Ca3YO4 in R-3m | DFT (r2SCAN) | density: 4.13 g/cm³ | energy above competing phases: 64 meV/atom | cohesive energy: 5.87 eV/atom | states at Fermi level: 0.13 per eV per atom
monoclinic In₂Si₂O₇ in P2₁/c, no. 14, wavelength: 248, thickness: 2000, diameter: 80, bias: 5, gap: HSE06, bands: semilocal | HSE06, with r2SCAN's spin-orbit correction | theoretical band gap in the photodiode: 4.51 eV
monoclinic Na₂CaTa₂Nb₂O₈ in P2/m, no. 10 | hybrid DFT (HSE06) | theoretical least direct gap: 2.23 eV
LaSeS in P21/c | hybrid DFT (HSE06) | theoretical band gap: 0.32 eV
Sr3PbO in P63/mmc | DFT (r2SCAN) | formation energy: -1.64 eV/atom
rhombohedral Li₄LuSc₃C₂O₄ in R-3m, no. 166 | DFT (r2SCAN) | net magnetic moment: 0.00 μB/atom
hexagonal Hf₂CrC₃ in P6₃/mmc, no. 194 | DFT (r2SCAN) | density: 11.08 g/cm³ | energy above competing phases: 96 meV/atom | cohesive energy: 7.14 eV/atom | states at Fermi level: 0.30 per eV per atom
MgP2N4 in I-42d | hybrid DFT (HSE06) | theoretical least direct gap: 4.56 eV
CeGeO4 in I41/a | hybrid DFT (HSE06) | net magnetic moment: 0.00 μB/atom
monoclinic CsTa₂RuTe₃ in P2₁/m, no. 11 | vdW-DF3-opt2 | density: 7.93 g/cm³ | energy above competing phases: 7 meV/atom | states at Fermi level: 0.32 per eV per atom
orthorhombic TmCuO₃ in Pnma, no. 62 | r2SCAN+U+rVV10 | bulk modulus: 204 GPa
Mg4BeS5 in I-4, temperature: 300 | Boltzmann equation in PET-MAD, on a structure that the potential relaxed and DFT didn't | mean lattice thermal conductivity at 300 K by the Boltzmann equation in a learned potential: 24.11 W/(m K) | lattice thermal conductivity in its best direction at 300 K by the Boltzmann equation in a learned potential: 24.57 W/(m K) | lattice thermal conductivity in its worst direction at 300 K by the Boltzmann equation in a learned potential: 23.19 W/(m K) | ratio of the best direction's lattice thermal conductivity to the worst's at 300 K by the Boltzmann equation in a learned potential: 1.06 | mean lattice thermal conductivity with one isotope of each element at 300 K by the Boltzmann equation in a learned potential: 25.03 W/(m K) | mean width of the phonons, as a share of their frequency, at 300 K by the Boltzmann equation in a learned potential: 0.54 %
ZnBe2S3 in Fdd2 | DFT (r2SCAN) | net magnetic moment: 0.00 μB/atom
rhombohedral B₁₈O₂₁N₄ in R32, no. 155 | hybrid DFT (HSE06) | formation energy: -2.25 eV/atom
tetragonal NdDyBiO₄Br in P4mm, no. 99 | hybrid DFT (HSE06) (remark: 4f moments left out) | net magnetic moment: 0.00 μB/atom
tetragonal ZnSe in P4/nmm, no. 129 | optB86b-vdW | theoretical band gap: 1.59 eV; vs measured: ZnSe (zincblende, F-43m): band gap = 2.71 eV (300 K)